[DFT (r2SCAN)] Sm2O2(CO3) (samarium dioxymonocarbonate) in C2/c, no. 15, (20-1) slab (remark: may be polar): surface energy γ = 1.1 J m⁻²
[DFT (r2SCAN)] (010) Cs2BaSrH6 surface in P21/c, no. 14: surface energy γ = 0.3 J m⁻²
[DFT (r2SCAN)] (110) AgBi5Nb4O18 surface in Pmc21, no. 26: surface energy γ = 1.0 J m⁻²
[DFT (r2SCAN)] (0001) Ag2GaAl2C surface in P-3, no. 147: surface energy γ = 0.1 J m⁻²
[r²SCAN+rVV10] (110) AgCuZnSnTe4 surface in I-4, no. 82: surface energy γ = 0.5 J m⁻²
[r²SCAN+rVV10] GeSi in P-6m2, (10-12) surface (remark: may be polar): surface energy γ = 1.4 J m⁻²
[DFT (r2SCAN)] (212) Ti4Re2OsPd surface in P4/mmm, no. 123: surface energy γ = 3.0 J m⁻²
[DFT (r2SCAN)] (001) perovskite bismuth indate surface in Pna21, no. 33 (remark: may be polar): surface energy γ = 0.9 J m⁻²
[DFT (PBEsol)] W2Co3Si in P63/mmc, (0001) surface, no spin: surface energy γ = 3.1 J m⁻²
[DFT (r2SCAN)] (10-1) Na3PtO4 surface in P2/c, no. 13: surface energy γ = 0.8 J m⁻²
[DFT (r2SCAN)] La15Pt44B16 in P4, (001) surface: surface energy γ = 1.3 J m⁻²
[DFT (r2SCAN)] Sc15HfO24 in R-3, (40-41) surface: surface energy γ = 1.1 J m⁻²
[DFT (r2SCAN)] (301) WPd8 surface in I4/mmm, no. 139: surface energy γ = 1.7 J m⁻²
[r²SCAN+rVV10] (11-20) Pd3Cu2Au4Sn surface in R-3m, no. 166: surface energy γ = 1.5 J m⁻²
[DFT (r2SCAN)] (051) TiW4C5 surface in Amm2, no. 38: surface energy γ = 3.0 J m⁻²
[DFT (r2SCAN)] PbAl2O4 (lead aluminate) in Ama2, no. 40, (110) slab: surface energy γ = 1.3 J m⁻²
[DFT (r2SCAN)] (0001) RuIr2Zn9 surface in P63/mmc, no. 194: surface energy γ = 1.0 J m⁻²
[DFT (r2SCAN)] (103) ThCr2Si2-type NdIr2Si2 surface: surface energy γ = 1.8 J m⁻²
[r²SCAN+rVV10] (101) HfSnSe3 surface in Pnma, no. 62: surface energy γ = 0.2 J m⁻²
[DFT (r2SCAN)] LiScTe2 in R-3m, (0001) surface: surface energy γ = 0.3 J m⁻²
[DFT (r2SCAN)] (10-2) Sc7Hf12TiMo4N24 surface in P1, no. 1: surface energy γ = 2.2 J m⁻²
[r²SCAN+rVV10] (010) Mg2TeS surface in Pna21, no. 33: surface energy γ = 0.6 J m⁻²
[DFT (PBEsol)] (001) BeAl2C2 surface in P1, no. 1: surface energy γ = 1.5 J m⁻²
[DFT (r2SCAN)] (10-1) PbIn16Se7S16 surface in P1, no. 1 (remark: perhaps lowered by a distortion): surface energy γ = 0.4 J m⁻²